Simulation summary

## Ir(cyclo[C(CHCH3)CHCHCHCH])(chd) adsorbed on Ir(111), chd: 1,3-cyclohexadiene
r2SCAN+rVV10//rev-vdW-DF2 results
remark: the same calculation in rev-vdW-DF2 missed its lab check
formation energy (against Ir(s), CH4(g) and H2(g)): 11.47 eV